Computed values

crystal & symmetry & system & functional & remark & result \\
\hline
Ag2Al2STe3 & P1 & P1 order with 42% unlike pairs & DFT-PBEsol & - & hole mass (harmonic mean over directions) 0.295 m_e; energy relative to the C2 order 7.503 meV/atom \\
Ag$_{2}$CeN$_{2}$ & P$\bar{3}$m1 & (0001) in-plane biaxial strain of -2.4% & DFT-r2SCAN & - & density of states within about 0.2 eV of the Fermi level 0.220 states/eV per atom; energy relative to the unstrained cell 10.84 meV/atom; mean in-plane stress, positive in tension -4.554 GPa \\
Cd2Al2Se3Te2 & P-3m1 & -3% biaxial strain in the (0001) plane & HSE06+D3 & - & strain normal to the (0001) plane 1.728 % \\
BiAsS & Pnma & - & DFT-HSE06 & - & density of states within about 0.4 eV of the Fermi level 0.042 states/eV per atom \\
VRuCoNi & Pmmm & - & DFT-r2SCAN & doubtful & density 9.387 g/cm³; mean distance to the nearest neighbour 2.542 Å; lattice constant a 3.568 Å; lattice constant b 3.622 Å; lattice constant c 3.691 Å; mean distance from the Ni site to its 12 nearest neighbours 2.565 Å \\
V$_{5}$RhIn$_{2}$ & P$\bar{4}$m2 & +4.5% shear deformation between [100] and [001] & r²SCAN-L & - & density of states within about 0.2 eV of the Fermi level 0.726 states/eV per atom \\
scheelite SrWO4 & I41/a & +3% shear strain between [001] and [100] & DFT-PBEsol & doubtful & hole mass (harmonic mean over directions) 2.406 m_e \\
Ba2Pd4AuSb3 & P-4m2 & - & SevenNet-l3i5 (machine-learned potential) & - & lowest optical phonon at the zone centre (negative if imaginary) -29.85 cm⁻¹ \\
Cu$_{4}$Ag$_{3}$Sn$_{3}$ & P3m1 & - & DFT-r2SCAN & - & volume 18.7 Å³ per atom \\
HgB$_{2}$GeO$_{6}$ & R$\bar{3}$ & (11$\bar{2}$0) in-plane biaxial strain of -2.25% & MS-PBEl & - & theoretical smallest direct gap 2.621 eV \\
InAlTeS$_{2}$ & Cm & - & HSE06+D3(BJ) & doubtful: it includes the strain energy of another functional's geometry & energy of formation -0.75 eV per atom \\
FeCo$_{4}$In$_{5}$ & P4/mmm & - & DFT-PBEsol & - & volume 14.8 Å³ per atom \\
Cs$_{2}$SiF$_{6}$ (cesium hexafluorosilicate) & Fm$\bar{3}$m & - & GW (G₀W₀@HSE06) & - & theoretical smallest direct gap 11.63 eV \\
Rb$_{2}$LaReN$_{4}$ & I$\bar{4}$ & - & DFT-HSE06 & doubtful: two programs disagree under PBEsol & lattice constant c 8.861 Å; shortest distance from N to its first shell of neighbours 1.817 Å; longest distance from N to its first shell of neighbours 1.817 Å \\
AgPt$_{2}$CoAl$_{4}$ & Cmmm & - & WC & - & density of states within about 0.2 eV of the Fermi level 0.367 states/eV per atom \\
Mg3ZnSe2Te2 & Pmm2 & - & DFT-PBEsol & - & mean electron mass 0.17 electron masses \\
NaBrF$_{2}$ & R$\bar{3}$m & - & DFT-PBEsol & doubtful: two programs disagree under PBEsol & refractive index at 193 nm 0.755; extinction coefficient at 193 nm 1.925 \\
Cd$_{6}$TiO$_{8}$ & Fm$\bar{3}$m & - & GLLB-SC & doubtful: the differences between the cells may be largely numerical noise or rounding & mean electron mass 0.25 electron masses \\
NbCrP & P$\bar{6}$2m & - & DFT-HSE06 & doubtful: it includes the strain energy of another functional's geometry & energy of formation -0.52 eV per atom \\
La$_{2}$ScInN & P4/mmm & - & DFT-PBEsol & - & energy of formation -0.96 eV per atom \\
Sn$_{2}$HgSeTe$_{2}$ & I4/mmm & - & DFT-PBEsol & - & energy of formation -0.22 eV per atom \\
HfZrPt$_{12}$In$_{2}$ & I4/mmm & (110) in-plane biaxial strain of +4.5% & DFT-HSE06 & - & density of states within about 0.4 eV of the Fermi level 0.339 states/eV per atom; energy relative to the unstrained cell 41.68 meV/atom; mean in-plane stress, positive in tension 9.096 GPa \\
TiWAlC & P$\bar{6}$m2 & - & DFT-r2SCAN & - & lattice constant a 3.009 Å; lattice constant c 13.64 Å; density 8.404 g/cm³; mean distance to the nearest neighbour 2.280 Å; shortest distance from W to its first shell of neighbours 2.126 Å; longest distance from W to its first shell of neighbours 2.126 Å \\
Hf$_{4}$MnCu & P4/mmm & - & DFT-PBEsol & - & density of states within about 0.2 eV of the Fermi level 1.282 states/eV per atom; spin polarisation near the Fermi level -19.46 %; largest spin moment on one atom 0.350 μB \\